Computed values

monoclinic HfO2, H–La defect pair (H_i–La_Hf), charge -1, spin 1/2, about C1 symmetry, nucleus: O with 4 Hf at 2.12 to 2.22 Å, 2.15 Å from the atom with the most spin / DFT-HSE06 (remark: this charge is never the stable one) / ¹⁷O isotropic hyperfine coupling constant -2.19 MHz / ¹⁷O anisotropic hfi parameter (A∥ − a)/2 -3.33 MHz / oxygen-17 quadrupole coupling constant (QCC) -0.96 MHz / asymmetry parameter of the electric-field-gradient (EFG) tensor 0.78 / atomic spin population (Voronoi partitioning) 0.048 electrons / l = 1 component of the spin population in the atom's PAW sphere 0.007 electrons
α-quartz SiO2 (P3221), Al on Si's site, charge 0, spin 1/2, about C1 symmetry, nucleus: O with 2 Si at 1.60 to 1.62 Å, 2.57 Å from the atom with the most spin / PBEsol on HSE06 geometries (remark: HSE06, which gave the structure, may spread the hole too far) / ¹⁷O isotropic hyperfine coupling constant -1.03 MHz / ¹⁷O anisotropic hfi parameter (A∥ − a)/2 -12.9 MHz / oxygen-17 quadrupole coupling constant (QCC) -4.87 MHz / atomic spin population (Voronoi partitioning) 0.078 electrons